[LDA] Al4PAs2Sb (I-4): volume = 23.1 Å³/atom
[PET-OMat-S (machine-learned potential)] tetragonal RuIrLa4Ca4 (I4/mmm), under biaxial strain of -0.5% in the (001) plane: volume = 36.5 Å³/atom